[PBE+D3(BJ)] SnReSTe3 (space group P3m1), under an applied pressure of 2 GPa: mean atomic volume = 23.5 A^3/atom
[PBEsol] FeCoNi2 (space group R3m): magnetization M = 1.42 μB per atom
[PBEsol] InGaAs2 (space group P3m1), (0001) biaxial strain, ε = -0.5%: energy relative to the unstrained structure = 0.522 meV per atom, mean in-plane stress (negative in compression) = -0.659 GPa
[PBE+U] Sr2VCrO5 (space group Ima2): formation energy = -2.71 eV/atom